DFT results

compound	system	theory	remark	result
the reaction AlH(CH3)I* → AlH(CH3)* + I* on Al/Cu-terminated θ-CuAl2(101)	-	harmonic transition-state theory on rev-vdW-DF2	this method missed its lab check on barriers; the saddle has no imaginary mode on a rigid slab	log10 of the forward rate constant in s⁻¹ (200 °C) 12.4; log10 of the forward rate constant in s⁻¹ (300 °C) 12.4; log10 of the forward rate constant in s⁻¹ (400 °C) 12.5; log10 of the backward rate constant in s⁻¹ (300 °C, per site at unit coverages) 11.2; log10 of the reaction probability per collision from the gas (300 °C) 0.0
the reaction Al(C2H5)2(EtCp)* → Al(C2H5)(EtCp)* + C2H5* on Al/Co-terminated CoAl(110)	-	harmonic transition-state theory on optB88-vdW//rev-vdW-DF2	the same calculation in rev-vdW-DF2 missed its lab check on barriers; an adsorbate's ring lies on the surface, and has nearly left its metal	log10 of the forward rate constant in s⁻¹ (200 °C) 12.2; log10 of the forward rate constant in s⁻¹ (300 °C) 12.3; log10 of the forward rate constant in s⁻¹ (400 °C) 12.3
SiH4* → SiH3* + H* on Co/Si-terminated CoSi(100) with 1.3 iPr-amd per nm²	1.56 nm² cell, iPr-amd: N,N'-diisopropylacetamidinate	harmonic transition-state theory on RPBE//rev-vdW-DF2	it may split as it lands; the saddle has no imaginary mode on a rigid slab; the saddle is mainly another motion than the bond's breaking	log10 of the forward rate constant in s⁻¹ (200 °C) 12.4; log10 of the forward rate constant in s⁻¹ (300 °C) 12.4; log10 of the forward rate constant in s⁻¹ (400 °C) 12.4
reaction Al(Me-amd)* → Al* + Me-amd* on Al-terminated Ni2Al3(10-11)	Me-amd: N,N'-dimethylacetamidinate	harmonic transition-state theory on optB88-vdW//rev-vdW-DF2	the same calculation in rev-vdW-DF2 missed its lab check on barriers	log10 of the forward rate constant in s⁻¹ (200 °C) 6.7; log10 of the forward rate constant in s⁻¹ (300 °C) 7.9; log10 of the forward rate constant in s⁻¹ (400 °C) 8.7; log10 of the backward rate constant in s⁻¹ (300 °C, per site at unit coverages) 2.8
dissociation of adsorbed Ru(PF3)5 to adsorbed Ru(PF3)4 and PF3 on the Ru(0001) surface with NH preadsorbed at a coverage of 5.7 nm⁻²	1.59 nm² of surface per periodic cell	harmonic transition-state theory on RPBE//rev-vdW-DF2	only an estimate, as no saddle converged; may be too fast, as any rise to the separated fragments isn't counted; the reactant is unbound in this method, so this means little	log10 of the forward rate constant in s⁻¹ (200 °C) -0.2; log10 of the forward rate constant in s⁻¹ (300 °C) 2.3; log10 of the forward rate constant in s⁻¹ (400 °C) 4.0
H2* → 2 H* on aluminum-terminated Al3Ta(110) precovered with 17.2 aluminum atoms per square nanometre	1.4 nm² of surface per periodic cell	harmonic transition-state theory on r²SCAN+rVV10//rev-vdW-DF2	the same calculation in rev-vdW-DF2 missed its lab check on clean surfaces' barriers; a stray imaginary mode, so a lower structure may lie near	log10 of the forward rate constant in s⁻¹ (200 °C) -1.6; log10 of the forward rate constant in s⁻¹ (300 °C) 0.3; log10 of the forward rate constant in s⁻¹ (400 °C) 1.7
the reaction Ir(acac)2* + O* → Ir(CH3C(O)CHC(CH2)O)(acac)* + OH* on Ir(100)	acac: acetylacetonate	harmonic transition-state theory on r²SCAN+rVV10//rev-vdW-DF2	the same calculation in rev-vdW-DF2 missed its lab check on barriers; the barrier may be too low, as DFT didn't follow the whole path; the barrier may be far too high, as the path may not begin at the reactant's lowest pose	log10 of the forward rate constant in s⁻¹ (200 °C, per site at unit coverages) -1.7; log10 of the forward rate constant in s⁻¹ (300 °C, per site at unit coverages) 0.6; log10 of the forward rate constant in s⁻¹ (400 °C, per site at unit coverages) 2.2; log10 of the backward rate constant in s⁻¹ (300 °C, per site at unit coverages) -6.6
the reaction CH2CHCC* → CHCHCC* + H* on Al/Ru-terminated RuAl(110)	-	harmonic transition-state theory on optB88-vdW//rev-vdW-DF2	the same calculation in rev-vdW-DF2 missed its lab check on barriers	log10 of the forward rate constant in s⁻¹ (200 °C) 11.5; log10 of the forward rate constant in s⁻¹ (300 °C) 11.8; log10 of the forward rate constant in s⁻¹ (400 °C) 12.1; log10 of the backward rate constant in s⁻¹ (300 °C, per site at unit coverages) 8.4
reaction AlH2(CH3O)* → AlH2* + CH3O* on Al-terminated D0₂₃-ZrAl3(110)	-	harmonic transition-state theory on optB88-vdW//rev-vdW-DF2	the same calculation in rev-vdW-DF2 missed its lab check on barriers	log10 of the forward rate constant in s⁻¹ (200 °C) 5.0; log10 of the forward rate constant in s⁻¹ (300 °C) 6.3; log10 of the forward rate constant in s⁻¹ (400 °C) 7.3; log10 of the backward rate constant in s⁻¹ (300 °C, per site at unit coverages) 8.6; log10 of the reaction probability per collision from the gas (300 °C) 0.0
Si2H6* → 2 SiH3* on the Si-terminated HfSi(210) surface (b < c < a)	-	harmonic transition-state theory on rev-vdW-DF2	this method missed its lab check on barriers; an adsorbate has partly split	log10 of the forward rate constant in s⁻¹ (200 °C) 6.7; log10 of the forward rate constant in s⁻¹ (300 °C) 7.8; log10 of the forward rate constant in s⁻¹ (400 °C) 8.6
SiBr2(ads) → SiBr(ads) + Br(ads) on NbSi2(10-12) (Si termination, Si precoverage 15.6 nm⁻²)	1.53 nm² of surface per periodic cell	harmonic transition-state theory on optB88-vdW//rev-vdW-DF2	the same calculation in rev-vdW-DF2 missed its lab check on clean surfaces' barriers; the surface itself rearranges; an adsorbed state may be short-lived; the layer has a lower arrangement that the search missed; the layer is metastable	log10 of the forward rate constant in s⁻¹ (200 °C) 12.3; log10 of the forward rate constant in s⁻¹ (300 °C) 12.4; log10 of the forward rate constant in s⁻¹ (400 °C) 12.4
reaction Hf(CH3O)(MeCp)2(CH3)* → Hf(CH3O)(MeCp)(CH3)* + (MeCp)* on Hf/N-terminated HfN(100)	-	harmonic transition-state theory on rev-vdW-DF2	this method missed its lab check on barriers; only an estimate, as no saddle converged	log10 of the forward rate constant in s⁻¹ (200 °C) 9.2; log10 of the forward rate constant in s⁻¹ (300 °C) 9.9; log10 of the forward rate constant in s⁻¹ (400 °C) 10.4; log10 of the backward rate constant in s⁻¹ (300 °C, per site at unit coverages) 0.7; log10 of the reaction probability per collision from the gas (300 °C) 0.0